N-type conduction in Li2 Se3 Sn1 [No. 9] was studied in HSE06 with spin–orbit coupling, where its thermopower at 300 K for a doping level of 1e+18 cm⁻³ equals -362 μV K⁻¹, its thermopower at 300 K for a doping level of 1e+19 cm⁻³ equals -178 μV K⁻¹, its thermopower at 300 K for a doping level of 1e+20 cm⁻³ equals -62 μV K⁻¹ and its thermopower at 300 K for a doping level of 1e+21 cm⁻³ equals -43 μV K⁻¹. Ba6 O8 Zr1 [No. 225] was studied in r²SCAN, where its wavenumber ν̃ of the most intense IR line equals 143 cm⁻¹, its integrated IR intensity (strongest peak) equals 4600 km/mol, its IR intensity summed over all modes equals 11744 km/mol and its highest LO frequency of the IR-active modes equals 472 cm⁻¹. N-type conduction in yavapaiite-type BaHf(PO4)2 was studied in r²SCAN with spin–orbit coupling, where its thermopower at 300 K for a doping level of 1e+18 cm⁻³ equals -598 μV K⁻¹, its thermopower at 300 K for a doping level of 1e+19 cm⁻³ equals -402 μV K⁻¹, its thermopower at 300 K for a doping level of 1e+20 cm⁻³ equals -225 μV K⁻¹ and its thermopower at 300 K for a doping level of 1e+21 cm⁻³ equals -89 μV K⁻¹. Within r²SCAN, Ho2 O4 S1 Si1 [No. 57] is found to have an electron Fröhlich coupling constant of 2.27, a stabilisation energy of the electron polaron of 117 meV, an electron polaron mass of 0.92 m_e, a dimensionless Fröhlich hole–phonon coupling constant of 3.57, a hole polaron binding energy of 190 meV and a mean energy of the longitudinal polar phonons of 50 meV. Al4 La1 [No. 139] was studied in r²SCAN, where its sum of the elastic compliance constants s11 and s12 at 0 K equals 11.4 1/TPa, its S13 at 0 K equals -5.79 1/TPa and its S33 at 0 K equals 14.5 1/TPa. P-type conduction in Ba1 F4 Mg1 [No. 63] was studied in r²SCAN with spin–orbit coupling (remark: The holes are so heavy that they may hop rather than move in bands, which the calculation assumes), where its thermopower at 600 K for a doping level of 1e+18 cm⁻³ equals 900 μV K⁻¹, its thermopower at 600 K for a doping level of 1e+19 cm⁻³ equals 702 μV K⁻¹, its thermopower at 600 K for a doping level of 1e+20 cm⁻³ equals 504 μV K⁻¹ and its thermopower at 600 K for a doping level of 1e+21 cm⁻³ equals 308 μV K⁻¹. F3 O2 V2 [No. 2] was studied in r²SCAN+U, where its average self-force constant of V equals 361 N/m, its average self-force constant of O equals 216 N/m and its average self-force constant of F equals 125 N/m. Ca2HfZrO6 [P21/c] was studied in r²SCAN, where its rms vibrational amplitude of calcium along a single axis at T = 298 K equals 0.085 angstrom, its rms vibrational amplitude of hafnium along a single axis at T = 298 K equals 0.056 angstrom, its rms vibrational amplitude of zirconium along a single axis at T = 298 K equals 0.058 angstrom and its rms vibrational amplitude of oxygen along a single axis at T = 298 K equals 0.083 angstrom. Bi4 O11 V2 [No. 8] was studied in r²SCAN, where its Kurtz–Perry effective second-harmonic generation coefficient dKP equals 6.28 pm/V, its max. d_SHG (all polarizations parallel) equals 8.42 pm/V and its Miller δ equals 0.088 pm/V. Within HSE, O3 Sr1 Zr1 [No. 74] is found to have an electronic dielectric constant of 4.01, an optical refractive index of 2.00, a Δn of 0.016, an optical reflectivity at photon energies below Eg of 0.112 and an αe of 8.33 Å³ per formula unit. Within r²SCAN, Cr2 Na2 S6 Ti1 [No. 12] (600 K) is found to have a third-order force as a percentage of the second-order force for classical thermal displacements of 26, a four-phonon scattering as a percentage of all scattering of heat-carrying phonons of 18 and a percentage of κ_lat carried by phonon coherences of 24. Within r²SCAN with spin–orbit coupling, S6 Sb3 Y1 [No. 11] (remark: The undoped crystal's own electrons and holes change the coefficient by 10 μV/K or more up to 10¹⁸ per cm³ at 900 K, and the second set's often at heavier doping and lower temperature too. Those values hang on the gap, and on giving electrons and holes the same relaxation time. r2SCAN usually makes a gap too narrow. HSE06 gives these bands a gap of 1.49 eV) is found to have an intrinsic carrier density at 600 K of 3.2e+15 per cm³ and an intrinsic carrier density at 900 K of 1.7e+17 per cm³. P-type conduction in B2 O6 Zn3 [No. 2] was studied in r²SCAN with spin–orbit coupling, where its thermopower at 900 K for a doping level of 1e+18 cm⁻³ equals 776 μV K⁻¹, its thermopower at 900 K for a doping level of 1e+19 cm⁻³ equals 577 μV K⁻¹, its thermopower at 900 K for a doping level of 1e+20 cm⁻³ equals 379 μV K⁻¹ and its thermopower at 900 K for a doping level of 1e+21 cm⁻³ equals 180 μV K⁻¹. Within HSE06 with spin–orbit coupling, p-type conduction in Sc1 Sr1 Te4 Y1 [No. 10] is found to have a thermopower at 600 K for a doping level of 1e+18 cm⁻³ of 454 μV K⁻¹, a thermopower at 600 K for a doping level of 1e+19 cm⁻³ of 264 μV K⁻¹ and a thermopower at 600 K for a doping level of 1e+20 cm⁻³ of 117 μV K⁻¹. Within r²SCAN+U and HSE06, F6 Mn1 Sr1 Zn1 [No. 149] is found to have a total (electronic + ionic) dielectric constant of 7.5. AgBi2RuO8 [Cmmm] was studied in r²SCAN, where its Ag-projected mean phonon frequency equals 158 cm⁻¹, its Bi-projected mean phonon frequency equals 127 cm⁻¹, its Ru-projected mean phonon frequency equals 240 cm⁻¹ and its O-projected mean phonon frequency equals 368 cm⁻¹.